DFT results

Compound  Symmetry  Case  Method  Remark  Result
Zn-Mo co-doped wurtzite GaN with 6.25% Zn and 2.08% Mo on the cation sites  -  zero pressure, one Ga44Zn3MoN48 SQS  DFT-HSE06  not checked against measurements  static permittivity perpendicular to c (at fixed strain) 9.96; static permittivity along c (at fixed strain) 11.61
the aqueous cleavage of the Nb-N bond of NbO(OH)2-NHNbO(OH)2 (a cluster model of the oxidised surface of a nitride of Nb) by acid hydrolysis with H3O⁺  -  3 further explicit waters, etchant at 1 mol/L, hydrolysis  ωB97M-V/C-PCM//B3LYP-D4  this method missed its lab check; rough, as its top isn't a saddle; the metal has fewer neighbors than in many solids, so may react far more easily than its film; the metal may hold too few waters; ωB97M-V's barriers on metals are below measured ones; forms with a further bridge, which can be much lower, were left out  Gibbs energy barrier at 25 °C (largest rise from the reactants or any minimum reached first) 38.6 kJ/mol; log10 of the Eyring rate per bond in s⁻¹ (25 °C, 1 mol/L of etchant) 6.0
gaseous Ga(NH2)⁺  -  doublet, cation of: amidogallium  ωB97X-D3(BJ)  -  Hirshfeld charge on the Ga atom 0.71 e; Hirshfeld charge on the amido ligand 0.29 e; Hirshfeld spin population on the Ga atom 0.02; Hirshfeld spin population on the amido ligand 0.98
single gas-phase pair of neutral Ar and Zr atoms  -  lowest unrestricted SCF solution located  scalar-relativistic ωB97M-V  unlike r2SCAN's  net number of unpaired spins (2.4 Å apart) 2; net number of unpaired spins (2.6 Å apart) 2; net number of unpaired spins (2.8 Å apart) 2; net number of unpaired spins (3 Å apart) 2
gas-phase dissociative electron attachment e⁻ + GeMe(vinyl) → Ge(vinyl) + CH3⁻  -  -  r2SCAN-D4//ωB97X-D3(BJ)  not checked against measurements  thermochemical threshold energy at 0 K 2.68 eV
dissociative electron attachment to gas-phase TeOF2 yielding F⁻ and TeOF  -  -  r2SCAN-D4//ωB97X-D3(BJ)  not checked against measurements  thermochemical threshold energy at 0 K 0.81 eV
gaseous Pt(CH3)2(cod)  -  10 Pa in 100 Pa of N2, cod: 1,5-cyclooctadiene  unimolecular rate theory on PBE0-D3(BJ)  the same calculation in ωB97M-V missed its lab check on main-group rates; faster routes may be missing  log10 of an upper bound on the total one-step unimolecular decomposition rate in s⁻¹ (100 °C) -12.5; log10 of an upper bound on the total one-step unimolecular decomposition rate in s⁻¹ (200 °C) -5.6; log10 of an upper bound on the total one-step unimolecular decomposition rate in s⁻¹ (300 °C) -1.1; log10 of an upper bound on the total one-step unimolecular decomposition rate in s⁻¹ (400 °C) 2.0; temperature at which an upper bound on the total one-step unimolecular decomposition rate reaches 0.01 s⁻¹ 275 °C
SiH3Cl adsorbed on bare Mo(110)  -  coverage 0.89 per nm², intact  vdW-DF2  the same calculation in r2SCAN+rVV10 missed its lab check; at best metastable, as a reacted form is lower in r2SCAN+rVV10  adsorption energy (negative if bound) -1.33 eV
wurtzite AlN with Mg on 2.08% of the cation sites and O on 2.08% of the anion sites  -  stress-free, one quasi-random Al47MgN47O cell  r2SCAN+rVV10  -  mean Born effective charge of Al (perpendicular to c) 2.53 e; mean Born effective charge of Al (along c) 2.68 e; mean Born effective charge of Mg (perpendicular to c) 1.87 e; mean Born effective charge of Mg (along c) 2.05 e; mean Born effective charge of N (perpendicular to c) -2.52 e; mean Born effective charge of N (along c) -2.67 e
amorphous gallium zinc oxide with an atomic Ga:Zn ratio of 5:1  -  O atom (bonded to 3 Ga; 2.13 Å from the defect) at an O vacancy (charge +2; the missing O was bonded to 4 Ga; nearest metals Ga at 1.9 Å, Ga at 2.1 Å, Ga at 2.2 Å, Ga at 2.4 Å and Ga at 3.6 Å)  DFT-r2SCAN  not checked against measurements; a learned potential made the glass; without the cell's charged background, about 0.2 eV higher per unit of positive charge; with the core hole its sign may differ  initial-state O 1s binding-energy shift (relative to its element's mean in the defect-free film) 0.91 eV; initial-state O 1s binding-energy shift (relative to the same atom without the defect) 1.09 eV
isolated HfO2(011) slab of 5 cation layers cleaved from the bulk polar orthorhombic Pmn21 phase  -  indexed on a 3.4 × 5.1 × 3.8 Å cell, with 2 H2O taken up on each face per 43 Å² cell, faces named by its polarization as cut  LDA on r2SCAN+rVV10 geometries  not checked against measurements; the film left that phase as it relaxed, and what it became depends on the search; sensitive to the arrangement of H  vacuum level at the polarization's positive face minus that at its negative face 0.39 eV
HCl-induced splitting of Al(OH)2(H2O)-SbH2 (AlSb model cluster) at its Al–Sb bond under aqueous conditions  -  3 additional explicit water molecules, 1 M preassociated etchant, incoming ligand binds to the metal first  ωB97M-V/SMD//B3LYP-D4  this method missed its lab check; includes the metal's uptake of water; the metal may hold too few waters  Gibbs energy of the reactant complex relative to the separated reactants (25 °C) -16.2 kJ/mol; Gibbs energy of the first transition state relative to the separated reactants (Al-Cl forms, 25 °C) -7.6 kJ/mol; Gibbs energy of the first intermediate relative to the separated reactants (with the bond whole and a new group other than water on the metal, 25 °C) -25.9 kJ/mol; Gibbs energy of the second transition state relative to the separated reactants (Al-Sb breaks, 25 °C) 6.1 kJ/mol; Gibbs energy of the second intermediate relative to the separated reactants (with the bond broken and a new group other than water on the metal, 25 °C) -8.2 kJ/mol; Gibbs energy of the third transition state relative to the separated reactants (H transfer, 25 °C) -6.0 kJ/mol
RuCp2 adsorbed on Si(111), with one H on each top Si atom  -  coverage 0.87 per nm², intact  RPA+rSE@PBEsol//r2SCAN+rVV10  not checked against measurements  adsorption energy (negative if bound) -0.39 eV
bare TiN(100)  -  reaction hexyne → C6H10* (in which its C bonds to the surface's N; hexyne = 3-hexyne), 1.16 nm² cell  optB88-vdW//r2SCAN+rVV10  r2SCAN+rVV10 missed its lab check on barriers  activation barrier (from the adsorbed state) 0.91 eV; transition-state energy (relative to the separated reactants) -0.04 eV
gaseous CoBr⁺  -  cation of: cobalt monobromide  ωB97M-V//ωB97X-D3(BJ)  -  ground-state spin multiplicity 4
In-Ga-Zn oxide (amorphous, 1:3:6 metal atomic ratio)  -  O atom (bonded to 1 Ga and 3 Zn; 3.53 Å from the defect) at an O vacancy holding two H (charge +2; as one H on metal and a hydroxyl; the missing O was bonded to 1 Ga and 3 Zn; nearest metals Ga at 1.7 Å, Zn at 2.0 Å, Zn at 2.1 Å, Zn at 2.4 Å and Ga at 3.3 Å)  DFT-r2SCAN  not checked against measurements; a learned potential made the glass; includes a lasting rearrangement of the glass; without the cell's charged background, about 0.2 eV higher per unit of positive charge; with the core hole its sign may differ  initial-state O 1s binding-energy shift (relative to its element's mean in the defect-free film) 0.13 eV; initial-state O 1s binding-energy shift (relative to the same atom without the defect) 0.36 eV
H2O2_ads on iridium (111)  -  -  rev-vdW-DF2  -  zero-point energy change on adsorption 0.02 eV; net Bader charge on the adsorbate 0.01 e; work function change on adsorption (one adsorbate per 1.03 nm²) -0.08 eV; highest harmonic wavenumber of the adsorbate 3456 cm-1
host Zn-O bond close to the interface of an amorphous Al2O3 film on amorphous InGaZn4O7  -  0.1 Å into the amorphous InGaZn4O7 from interface 2, total charge 0, reaction: Zn-O + H2O → Zn-OH + H-O  r2SCAN+rVV10 + transition-state theory with a kT/h prefactor  one path at one site in one model; the bonds that change differ from those named; an end point may not be fully relaxed; more than one step, with one saddle converged; not checked against measurements  log10 of the zero-point-corrected forward rate per second (at 125 °C) -3.5; log10 of the zero-point-corrected forward rate per second (at 400 °C) 3.5
gaseous SnH(OMe)2  -  name: hydridodimethoxotin  ωB97M-V//ωB97X-D3(BJ)  -  Sn 5p share of the extra electron's orbital in the relaxed anion 51 %; Sn 5s share of the extra electron's orbital in the relaxed anion 24 %; H 1s share of the extra electron's orbital in the relaxed anion 16 %; O 2p share of the extra electron's orbital in the relaxed anion 5 %; root-mean-square radius of the extra electron's orbital in the relaxed anion 1.9 Å
Al5 Mo1  R-3c  cell and coordinates from the r²SCAN meta-GGA  r2SCAN+SOC + Boltzmann transport with a constant mean free path  the same calculation in r2SCAN missed its lab check  ordinary weak-field Hall coefficient at 295 K (negative if electron-like) (field along a) -3.80 ×10⁻¹⁰ m³/C; ordinary weak-field Hall coefficient at 295 K (negative if electron-like) (field along c) -3.64 ×10⁻¹⁰ m³/C; ordinary weak-field Hall coefficient at 295 K (negative if electron-like) (averaged over directions) -3.75 ×10⁻¹⁰ m³/C
surface reaction MoI4(ads) + SiH3(ads) → MoI3(ads) + SiH3I(ads) on Si-terminated Mo3Si(110)  -  -  harmonic transition-state theory on r2SCAN+rVV10//rev-vdW-DF2  the same calculation in rev-vdW-DF2 missed its lab check on barriers; only an estimate, as no saddle converged  log10 of the backward rate constant in s⁻¹ (300 °C, per site at unit coverages) -2.8
rhodium (Rh)  Fm-3m  free-standing (111) slab, 0.44 nm thick,, 2 monolayers, 300 K, transport along [1-21]  DFT-r2SCAN  not checked against measurements; the relaxation wasn't fully converged; magnetic here, unlike the bulk, perhaps spuriously; its moments are unsure; another spin state competes  ballistic conductance per width 11.0 G₀/nm; ballistic conductance per cross-sectional area 1.94 ×10¹⁵ S/m²; ratio to the bulk's ballistic conductance per area 0.841; ratio to the bulk's conductivity (at the same constant relaxation time) 0.671; share of the ballistic conductance in the majority spin channel 48 %
the reaction SiBrCl* → SiBr* + Cl* on Si-terminated NbSi2(10-12)  -  -  optB88-vdW//rev-vdW-DF2  not checked against measurements  reaction energy (each species adsorbed separately) -0.84 eV
gas-phase dissociation Si(CH2SiMe3)(OMe)3 → Si(OMe)3 + CH2SiMe3  -  -  B2GP-PLYP-D3(BJ)//ωB97X-D3(BJ)  not checked against measurements  bond dissociation energy at 0 K 4.16 eV
amorphous InGaZnO4 with a low mass density of 5.53 g cm⁻³  -  O atom (neighbours Ga at 1.83 Å (which has 4 O), In at 2.07 Å (5 O), In at 2.27 Å (5 O); 2.6 Å from the defect) at interstitial H (charge -1; as H on metal; nearest metals In at 1.9 Å, In at 2.0 Å, In at 3.6 Å, In at 3.7 Å and In at 3.7 Å)  HSE06 on r2SCAN geometries  such values missed their lab check; a learned potential made the glass; usually not the lowest form at this charge  quadrupole coupling C_Q of ¹⁷O 3.83 MHz; field-gradient asymmetry η 0.75
loss of one O atom from adsorbed PFO to the Ru(0001) surface, leaving PF* and O*  -  -  harmonic transition-state theory on rev-vdW-DF2  this method missed its lab check on barriers  log10 of the forward rate constant in s⁻¹ (200 °C) 3.0; log10 of the forward rate constant in s⁻¹ (300 °C) 4.7; log10 of the forward rate constant in s⁻¹ (400 °C) 6.0; log10 of the backward rate constant in s⁻¹ (300 °C, per site at unit coverages) -1.2
Pca2₁ ZrO2 with 3.12% Mg on cation sites, compensated by vacancies on 1.56% of O sites  -  (001) thin film under -2% epitaxial strain, equal biaxial, one Zr31MgO63 SQS supercell, single-domain, Cartesian 1 along the longest lattice vector of the polar cell, 3 along +P with fluorite as the zero of polarization  DFT-PBEsol  not checked against measurements; functionals disagree widely  piezoelectric constant d33,f of a clamped film (along its normal) -1.71 pm/V
the gas-phase ion-pair formation e⁻ + ReOCl3 → ReOCl2⁺ + Cl⁻ + e⁻  -  -  r2SCAN-D4//ωB97X-D3(BJ)  not checked against measurements; a ground state's spin is unsure  thermochemical threshold energy at 0 K 8.60 eV
bare, unpassivated (-111) surface of the monoclinic polymorph of ZrO2  -  C atom (bonded to 3 H and O) of intact adsorbed MeOH, coverage 0.75 × 10¹⁴ cm⁻²  r2SCAN ΔSCF on r2SCAN+rVV10 geometries  its lab check passed, but had no case like this  core-level C 1s binding energy (from the vacuum level of the adsorbate-free surface, calibrated to one measured line) 291.71 eV
the reaction CHNH* → HCN* + H* on Si-terminated CoSi2(111)  -  -  r2SCAN+rVV10//rev-vdW-DF2  the same calculation in rev-vdW-DF2 missed its lab check  activation barrier from the adsorbed reactant 1.51 eV
Si(OH)-Si bond cleavage on model Si(100) (under the dimer of a Si9 cage, H caps, etchant: HF2⁻, solvent: water)  -  plus 3 explicit H2O, etchant conc. 1 M, proceeding associatively  ωB97M-V/SMD//B3LYP-D4  this method missed its lab check  electronic energy of the reactant complex relative to the separated reactants -39.1 kJ/mol; electronic energy of the first transition state relative to the separated reactants (Si-F forms and 2 H transfers) -15.6 kJ/mol; electronic energy of the first intermediate relative to the separated reactants (adduct) -32.9 kJ/mol; electronic energy of the second transition state relative to the separated reactants (Si-Si breaks) -4.7 kJ/mol; electronic energy of the second intermediate relative to the separated reactants (with the bond broken and a new group on the center) -8.2 kJ/mol; electronic energy of the third transition state relative to the separated reactants (3 H transfers) 10.1 kJ/mol
Si-terminated hexagonal MoSi2(10-11) with adsorbed SiBrI  -  -  rev-vdW-DF2  the surface itself rearranges; some starts fell apart, so it may be short-lived  net Bader charge on the adsorbate -0.20 e; work function change on adsorption (one adsorbate per 1.07 nm²) -0.05 eV; highest harmonic wavenumber of the adsorbate 422 cm-1